| Crystal | System | Method | Remark | Smallest of the three pseudocubic lattice parameters [Å] | Pseudocubic lattice parameter bpc, with apc ≤ bpc ≤ cpc [Å] | Length of the longest pseudocubic cell edge [Å] |
|---|---|---|---|---|---|---|
| tetragonal (P42/nmc) ZrO2 with La on 6.25% of the cation sites and Cl on 3.12% of the anion sites | stress-free, one quasi-random Zr30La2O62Cl2 cell | DFT (LDA) | not checked against measurements; the tetragonal cell is distorted, and is tetragonal only on average | 5.107 | 5.151 | 5.191 |
| polar orthorhombic (Pca21) ZrO2 with La on 6.25% of the cation sites and compensating vacancies on 1.56% of the O sites | clamped to the polar phase's (001) plane at -3% biaxial strain, in its own lowest orientation, one quasi-random Zr30La2O63 cell | r2SCAN+rVV10 | not checked against measurements | 4.934 | 5.141 | 5.360 |
| scandium-doped HfO₂, antipolar orthorhombic phase (Pbca), 12.5% of cation sites doped, 3.12% of oxygen sites vacant as compensation | on a (111) polar-phase template at -2% epitaxial strain, in its own energetically favored orientation, one Hf₂₈Sc₄O₆₂ quasirandom configuration | r2SCAN+rVV10 | not checked against measurements | 4.985 | 5.041 | 5.154 |